Calculated properties

According to DFT (PBE), HfTiW2O8 (P1, No. 1) (remark: doubtful: it includes the strain energy of another functional's geometry) has a HfWO4–TiWO4 mixing energy (Pc endmembers as reference) of 3.021 meV/atom.